Calculated properties

## an adlayer of CH3C on Mo(110), 1.12 nm² cell
rev-vdW-DF2 results
remark: a forced packing, past saturation
Φ(θ = 11.6 nm⁻²): 3.57 eV
layer-averaged Bader charge of the adsorbates at a surface density of 11.6 nm⁻²: -0.79 e

## cubic IrAl in Pm-3m, #221, freestanding [110]-oriented nanowire, 1.84 nm in diameter,, 84 atoms per unit cell, composition Al42Ir42
RPBE on rescaled r²SCAN geometries results
remark: this method missed its lab check on elements' work functions
Φ: 4.33 eV

## initially bare Cu(110), after adsorbing 5.6 H per nm², 0.72 nm² cell
r²SCAN+rVV10 results
remark: this method missed its lab check on level shifts
electron work function: 4.69 eV
ΔΦ relative to the unmodified surface: 0.15 eV

## coherently strained Re on W(110), 1 monolayer
r²SCAN+rVV10 results
electron work function: 5.05 eV
shortest interfacial bond length to substrate W: 2.62 Å
Bader charge per atom in the first layer: -0.28 e
top-layer spin magnetic moment per atom (Hirshfeld, absolute value): 0.00 Bohr magnetons
d-band center (εd) of the topmost layer relative to EF: -0.92 eV

## coherently strained Pd on Pt(111), 1 monolayer
r²SCAN+rVV10 results
remark: the slab's magnetism may be an artefact
electron work function: 5.22 eV
shortest interfacial bond length to substrate Pt: 2.77 Å
Bader charge per atom in the first layer: 0.01 e
top-layer spin magnetic moment per atom (Hirshfeld, absolute value): 0.21 Bohr magnetons
d-band center (εd) of the topmost layer relative to EF: -1.91 eV

## initially clean NiAl(110) after adsorption of 26.0 O atoms per nm², 0.92 nm² surface cell
rev-vdW-DF2//r²SCAN+rVV10 results
remark: a rebuilt layer, which a real surface needn't reach; r2SCAN+rVV10 missed its lab check on level shifts
electron work function: 8.05 eV
ΔΦ relative to the unmodified surface: 3.17 eV

## I-adatom-covered C49-TiSi2(021) (Si-terminated, axes a < c < b), surface cell area 1.36 nm²
rev-vdW-DF2 results
Φ(θ = 6.6 nm⁻²): 4.97 eV
layer-averaged Bader charge of the adsorbates at a surface density of 6.6 nm⁻²: -0.39 e
Φ(θ = 7.4 nm⁻²): 4.89 eV
layer-averaged Bader charge of the adsorbates at a surface density of 7.4 nm⁻²: -0.36 e

## pseudomorphic Re on Fe(100), 2 monolayers
r²SCAN+rVV10 results
electron work function: 4.60 eV
shortest interfacial bond length to substrate Fe: 2.62 Å
Bader charge per atom in the first layer: -0.08 e
top-layer spin magnetic moment per atom (Hirshfeld, absolute value): 0.04 Bohr magnetons
d-band center (εd) of the topmost layer relative to EF: -0.72 eV

## coherently strained Mo on Pd(111), 2 monolayers
r²SCAN+rVV10 results
remark: the slab's magnetism may be an artefact
electron work function: 5.08 eV
shortest interfacial bond length to substrate Pd: 2.71 Å
Bader charge per atom in the first layer: 0.32 e
top-layer spin magnetic moment per atom (Hirshfeld, absolute value): 0.00 Bohr magnetons
d-band center (εd) of the topmost layer relative to EF: 0.00 eV

## cyclopentadienyl (Cp) adlayer on Al/Sc-terminated Al3Sc(111), surface cell area 1.16 nm²
rev-vdW-DF2 results
remark: the surface itself rearranges
Φ(θ = 3.4 nm⁻²): 4.09 eV
layer-averaged Bader charge of the adsorbates at a surface density of 3.4 nm⁻²: -0.62 e

## MoSi2 in I4/mmm, free-standing 0.78 nm thick (001) film, 6 atomic layers, both faces Si-terminated and cut 1.29 Å above the next Mo layer, with 9.7 F atoms/nm² adsorbed in an ordered layer on the top face
DFT (r2SCAN) results
remark: this method missed its lab check on elements' work functions
(Φ_top + Φ_bottom)/2: 5.49 eV

## NH adsorbate layer on Si-terminated PtSi(011), indexed with b < a < c, surface cell area 1.58 nm²
rev-vdW-DF2 results
remark: the surface itself rearranges; may be far too high, as forms that rebuild the surface were set aside
Φ(θ = 10.1 nm⁻²): 4.04 eV
layer-averaged Bader charge of the adsorbates at a surface density of 10.1 nm⁻²: -1.28 e
Φ(θ = 13.3 nm⁻²): 4.92 eV
layer-averaged Bader charge of the adsorbates at a surface density of 13.3 nm⁻²: -1.22 e